Task: estimate the r2SCAN ΔSCF on r2SCAN+rVV10 geometries result for an O atom (in C3H11AlNO3; bonded to O and Al; accepting an H bond from O) of the adsorbed product of the step O-AlH2(NMe3)* + O3 → O-AlH(NMe3)(OOOH)* (earlier: AlH3(NMe3) binds at O-H and loses H as H2) on α-cristobalite SiO2(101) surface with 4.9 single silanol groups per nm² (adsorbate coverage of 0.61 per nm²) (remark: its lab check passed, but had no case like this; the product may have lower forms; less sure, as electrons probably drifted into a level that the hole pulls down).
Answer: binding energy Eb of the oxygen 1s level with respect to the vacuum level of the surface without adsorbates (calibrated to one measured line) 538.93 eV, binding energy offset of the oxygen 1s photoemission peak from the substrate's own peak 0.96 eV and relaxation contribution to the O 1s chemical shift with respect to the substrate peak -0.36 eV

Task: estimate the r2SCAN ΔSCF on r2SCAN+rVV10 geometries result for an O atom (bonded to C, and to Hf of the surface) of intact adsorbed RuCpEt(CO)2 on hydroxylated monoclinic HfO2(-111), with 2.3 terminal OH and 2.3 bridging OH per nm² (coverage 0.76 per nm²) (remark: its lab check passed, but had no case like this).
Answer: binding energy Eb of the oxygen 1s level with respect to the vacuum level of the surface without adsorbates (calibrated to one measured line) 538.72 eV, binding energy offset of the oxygen 1s photoemission peak from the substrate's own peak 3.51 eV, initial-state part of BE(O 1s) − BE(substrate O 1s) 2.88 eV and relaxation contribution to the O 1s chemical shift with respect to the substrate peak 0.63 eV